[harmonic transition-state theory on r2SCAN+rVV10//rev-vdW-DF2] SiClOH* → OH* + SiCl* on Si-terminated tetragonal WSi2(112) (remark: the same calculation in rev-vdW-DF2 missed its lab check on barriers): log10(kf/s⁻¹) at 200 °C = 7.7, log10(kf/s⁻¹) at 300 °C = 8.5, log10(kf/s⁻¹) at 400 °C = 9.1